{"compound": "Sr2TiSnO6", "space_group": "Fm-3m", "method": "HSE06", "remark": "doubtful: it includes the strain energy of another functional's geometry", "energy of mixing from SrTiO3 and SrSnO3 in the Pm-3m structure [meV/atom]": -1.794}